| crystal | symmetry | case | theory | remark | result |
|---|---|---|---|---|---|
| Ru | P63/mmc | jump of one solute Sb atom into a neighboring Ru vacancy, 2.7 Å jump with fractional vector 1, 1, 0 | PBEsol + a wind-force scattering model | the same calculation in r2SCAN missed its lab check; its sign is often wrong in transition metals | electromigration wind-force coefficient K, Z*_wind × ρ, with j parallel to the jump vector (negative = force in the direction of electron flow) 107 uOhm cm |
| Mo3Si | Pm-3n | vacancy-mediated Mo self-diffusion jump, 2.99 Å jump with fractional vector 0.5, 0.25, -0.25 | LAK + a wind-force scattering model | the same calculation in r2SCAN missed its lab check; its sign is often wrong in transition metals | electromigration wind-force coefficient K, Z*_wind × ρ, with j parallel to the jump vector (negative = force in the direction of electron flow) -66 uOhm cm |
| Ni5Al3 | Cmmm | jump of one host Ni atom into a neighboring Ni vacancy, 2.47 Å jump with fractional vector 0.25, 0.25, 0, from the 2a Ni site to the 4e Ni site, with the a axis shorter than b | RPBE + a wind-force scattering model | the same calculation in r2SCAN missed its lab check; its sign is often wrong in transition metals | electromigration wind-force coefficient K, Z*_wind × ρ, with j parallel to the jump vector (negative = force in the direction of electron flow) -213 uOhm cm |
| Ag | Fm-3m | vacancy-mediated Ag self-diffusion jump, 2.9 Å jump with fractional vector 0, 0.5, 0.5 | RPBE + a wind-force scattering model | the same calculation in r2SCAN missed its lab check | electromigration wind-force coefficient K, Z*_wind × ρ, with j parallel to the jump vector (negative = force in the direction of electron flow) -63 uOhm cm |
| HfSi | Pnma | jump of one host Si atom into a neighboring Si vacancy, 3.77 Å jump with fractional vector 0, 1, 0 | r2SCAN + a wind-force scattering model | this method missed its lab check; its sign is often wrong in transition metals | electromigration wind-force coefficient K, Z*_wind × ρ, with j parallel to the jump vector (negative = force in the direction of electron flow) 277 uOhm cm |
| AlRe2 | I4/mmm | vacancy-mediated Al self-diffusion jump, 2.98 Å jump with fractional vector -1, 0, 0 | LAK + a wind-force scattering model | the same calculation in r2SCAN missed its lab check; the calculated sign isn't robust; its sign is often wrong in transition metals | electromigration wind-force coefficient K, Z*_wind × ρ, with j parallel to the jump vector (negative = force in the direction of electron flow) 22 uOhm cm |
| Cu | Fm-3m | jump of one solute Ti atom into a neighboring Cu vacancy, 2.53 Å jump with fractional vector 0, 0.5, 0.5 | PBEsol + a wind-force scattering model | the same calculation in r2SCAN missed its lab check | electromigration wind-force coefficient K, Z*_wind × ρ, with j parallel to the jump vector (negative = force in the direction of electron flow) -328 uOhm cm |
| AlPd | P2_13 | vacancy-mediated Al self-diffusion jump, 3.01 Å jump with fractional vector -0.19, 0.31, 0.5 | LAK + a wind-force scattering model | the same calculation in r2SCAN missed its lab check; its sign is often wrong in transition metals | electromigration wind-force coefficient K, Z*_wind × ρ, with j parallel to the jump vector (negative = force in the direction of electron flow) -110 uOhm cm |
| Ir | Fm-3m | jump of one solute Co atom into a neighboring Ir vacancy, 2.72 Å jump with fractional vector 0, 0.5, 0.5 | PBEsol + a wind-force scattering model | the same calculation in r2SCAN missed its lab check; the saddle point is unconfirmed; its sign is often wrong in transition metals | electromigration wind-force coefficient K, Z*_wind × ρ, with j parallel to the jump vector (negative = force in the direction of electron flow) 29 uOhm cm |
| Al3Nb | I4/mmm | jump of one host Al atom into a neighboring Al vacancy, 2.88 Å jump with fractional vector -0.5, 0, -0.25, from the 2b Al site to the 4d Al site, D022 structure | LAK + a wind-force scattering model | the same calculation in r2SCAN missed its lab check; the scattering model may not suit this case; may be far off, as the crystal has few carriers; the calculated sign isn't robust; its sign is often wrong in transition metals | electromigration wind-force coefficient K, Z*_wind × ρ, with j parallel to the jump vector (negative = force in the direction of electron flow) -41 uOhm cm |
| YSi | Cmcm | vacancy-mediated Y self-diffusion jump, 3.54 Å jump with fractional vector 0, 0.28, -0.5 | r2SCAN + a wind-force scattering model | this method missed its lab check; its sign is often wrong in transition metals | electromigration wind-force coefficient K, Z*_wind × ρ, with j parallel to the jump vector (negative = force in the direction of electron flow) -98 uOhm cm; K (= Z*_w·ρ, I ∥ b, negative along the electron flow) -219 uOhm cm; wind effective valence multiplied by resistivity, K, for current flow parallel to c (negative sign for a wind force along the electron flow) 191 uOhm cm |
| TiSi2 | Fddd | jump of one host Si atom into a neighboring Si vacancy, 2.52 Å jump with fractional vector 0.25, 0.07, 0.25, with a the shortest axis and c the longest | LAK + a wind-force scattering model | the same calculation in r2SCAN missed its lab check; its sign is often wrong in transition metals | electromigration wind-force coefficient K, Z*_wind × ρ, with j parallel to the jump vector (negative = force in the direction of electron flow) -50 uOhm cm |